Simulation summary

When a Zn atom (neighbours O at 1.90, 2.00 and 2.04 Å; H at 1.66 Å; nearest metal Ga at 2.80 Å; 1.66 Å from the defect) at an O vacancy holding one H (charge -1; as H on metal; the missing O was bonded to 1 In and 3 Zn; nearest metals In at 1.6 Å, In at 1.8 Å, Zn at 2.0 Å, Zn at 3.6 Å and In at 3.9 Å) in amorphous InGaZnO4 generated with a cooling rate of 270 K/ps is calculated with HSE06 on r2SCAN geometries (remark: such values missed their lab check; a learned potential made the glass; metals trap two of the electrons, and in HSE06 such forms are almost never as stable as charge +1; includes a lasting rearrangement of the glass), the ⁶⁷Zn quadrupole coupling constant (C_Q) is -22.1 MHz and the quadrupolar asymmetry parameter η_Q is 0.43.